Computed values

At the DD-PBE0 on HSE06 geometries level, the Ga_As–Ga_As pair in GaAs (charge 0, spin 1, about Cs symmetry, nucleus: As with 4 Ga at 2.45 to 2.48 Å, 3.92 Å from the atom with the most spin, mean of 2 alike) (remark: the ground state is unsure) shows a CQ(⁷⁵As) of 9.83 MHz and a spin density integrated over the atom's Voronoi cell of 0.038 electrons.

According to DFT-HSE06, the S_N–Mn_Ga pair in GaN (charge +1, spin 2, about Cs symmetry, nucleus: S with 3 Ga at 2.24 to 2.26 Å and 1 Mn at 2.34 Å, part of the defect, 2.34 Å from the atom with the most spin) (remark: the isotropic part lacks core polarization) has an A_iso(³³S) of 12.0 MHz and an anisotropic ³³S hyperfine parameter b (A∥ = a + 2b) of 1.16 MHz.

At the ωB97M-V/SMD//B3LYP-D4 level, neutral aqueous hydrolysis of Si(OH)₂F–OSiH₃ (a cluster mimicking SiO₂) at the Si–O bond (6 further explicit waters, in pure water, associative path) (remark: this method missed its lab check) shows a gas-phase electronic energy term in the Gibbs free energy barrier ΔG‡ at 25 °C of -22.7 kJ/mol, an implicit-solvent correction to the activation free energy at 25 °C of 1.8 kJ/mol, a zero-point vibrational energy (ZPVE) contribution to the Gibbs energy of activation at 25 °C of 13.7 kJ/mol, a thermal enthalpy contribution to ΔG‡ at 25 °C of -5.1 kJ/mol and a −TΔS‡ at 25 °C of 60.3 kJ/mol.

According to DFT-r2SCAN, Ta on Al's site in wurtzite AlN (space group P63mc) (net spin 1 μB at charge +1 and 2 μB at charge 0) (remark: the carrier changes its orbital on the way; such barriers missed their lab check, and real ones can be far lower) has a classical barrier to electron trapping by the defect in charge state +1, from configuration-coordinate curves of 0.18 eV and a Marcus electron-capture barrier, q = +1 of 0.15 eV.